Simulation summary

HSE03 predicts that a Sb_{Se} center (site 1 of 2) in selenium disulphide (P1) (substituted fraction x = 1/12) has a computed widest gap near the Fermi level of 1.195 eV, a computed gap between filled and empty levels of 1.195 eV, a net spin moment of the cell of 1 μB and a largest spin moment on one atom of 0.331 μB.

HISS gives calcium dioxide(010) surface (C2/c) (3.5 Å thick) an electron affinity of 1.52 eV.

r2SCAN meta-GGA predicts that SrMg4Ga2(100) surface (Cmmm) (9.0 Å thick) (remark: doubtful) has a density of states within about 0.2 eV of the Fermi level of 0.444 states/eV per atom.

MS-B86bl predicts that PdPt9Al6 (Pm) (large pair separation) has a density of states within about 0.4 eV of the Fermi level of 0.290 states/eV per atom.

Experiment gives Zn2SnO4 (Fd-3m) an electron affinity of 4.1 eV. DFT (PBEsol) gives dizinc stannate(110) surface (Cmmm) (14.4 Å thick) an electron affinity of 5.32 eV.

r2SCAN+D3(BJ) predicts that a Rh_{Cd} center in stannite copper cadmium germanium selenide (substituted fraction x = 1/5) has a substitution energy of 1.87 eV.

HSE12 gives LaCu3Ge2(10-10) surface (P63/mmc) (7.1 Å thick) (remark: doubtful: it includes the strain energy of another functional's geometry) a surface energy of 1.39 J/m².

HSE06 hybrid DFT predicts that Ni5Al3(100) surface (Pbam) (4.9 Å thick) has a density of states within about 0.2 eV of the Fermi level of 0.466 states/eV per atom.

vdW-DF-C09 gives a neutral Al_{Ga} center (site 1 of 2) in ordered In0.125Ga0.375Al0.5As (C2) (32-site supercell, all Δμ = 0 relative to the elemental phases) (remark: doubtful: it includes the strain energy of another functional's geometry) a formation energy of -0.35 eV.

r2SCAN meta-GGA predicts that ordered Mg0.25Zn0.75Se0.25Te0.75 (Cm) has a formation energy of -0.73 eV per atom.

HSE06 hybrid DFT gives a neutral Va_{Pd} center (site 1 of 5) in CrPd14Ga (P4/mmm) (32 atoms/cell) a density of states within about 0.4 eV of the Fermi level of 0.573 states/eV per atom, a spin polarisation near the Fermi level of 44.42 % and a largest spin moment on one atom of 3.679 μB.

DFT (PBEsol) gives CoNi3B4 (Cm) a density of states within about 0.4 eV of the Fermi level of 0.388 states/eV per atom and an energy of mixing from CoB and NiB in the Cmcm structure of -2.420 meV/atom.

PET-OMat-S (machine-learned potential) predicts that Ti4Co4Cu4Ga2AlIn (I-42m) has a formation energy of -0.31 eV per atom.

DFT (PBEsol) gives YHfNi2Al4 (Amm2) a bulk modulus of 121 GPa.

HSE06 hybrid DFT predicts that Ac2Cu2O5(100) surface (C2/m) (12.7 Å thick) has a density of states within about 0.2 eV of the Fermi level of 0.152 states/eV per atom.

HSE06 hybrid DFT predicts that KH3Cu2P2O8F2 (C2/m) (remark: doubtful) has a computed widest gap near the Fermi level of 3.891 eV.